Calculated properties

Y2O2Se in P-3m1
functional: HSE06 hybrid DFT
theoretical least direct gap: 3.42 eV

ZnSO₄ in Cmcm, No. 63
functional: HSE06 hybrid DFT
theoretical least direct gap: 6.30 eV